Calculated properties

When Bi at the Σ13 (320)[001] STGB in fcc Cu (replacing the least crowded copper atom, one solute atom for every 0.69 nm²) is calculated with r²SCAN (remark: this method missed its lab check), the impurity segregation energy with respect to the substitutional position in bulk Cu (negative = attractive) is -1.47 eV.